Computed values

compound  symmetry  theory  rms vibrational amplitude of In in the a direction at 298 K [angstrom]  root mean square displacement (RMSD) of In along the crystallographic b axis at 298 K [angstrom]  In c-axis RMS displacement at 298 K [angstrom]  rms vibrational amplitude of Te in the a direction at 298 K [angstrom]  root mean square displacement (RMSD) of Te along the crystallographic b axis at 298 K [angstrom]  Te c-axis RMS displacement at 298 K [angstrom]
Ca2LaInTe4  P2/m  r²SCAN+rVV10  0.131  0.141  0.128  0.115  0.107  0.114